DFT results

## Br4 I2 Rb2 Te1 (I4/m), neutral I vacancy (V_I), periodic cell with 36 atoms
DFT (LDA) results
net spin moment of the cell: 1 μB
largest spin moment on one atom: 0.510 μB

## P3 Sr2 Zn2 (P-1), Sn at the P position (Sn_P) (4-fold site), 1 in every 12 substituted
DFT-PBEsol results
remark: doubtful
net spin moment of the cell: 0.211 μB
largest spin moment on one atom: 0.030 μB